DFT results

chalcopyrite zinc germanium diarsenide was studied in hybrid DFT (HSE06), where its cell length a equals 5.694 Å, its length of lattice vector c equals 11.21 Å, its density equals 5.261 g/cm^3, its average distance from each atom to its closest neighbor equals 2.446 Å, its minimum first-shell distance around Zn equals 2.466 Å and its maximum first-shell Zn–neighbour separation r_max equals 2.466 Å. Measurements on it find a = 5.672, c = 11.153 Å (chalcopyrite, 298 K) and a density of 5.32 g/cm³ (chalcopyrite).